1. Ag2CdSiSe4 (Pmn21): AM05 (remark: doubtful: it includes the strain energy of another functional's geometry) formation energy -0.3 eV/atom
2. Cd5HgTe6 (No. 156): r²SCAN+D4 (remark: doubtful: it includes the strain energy of another functional's geometry) formation energy -0.5 eV/atom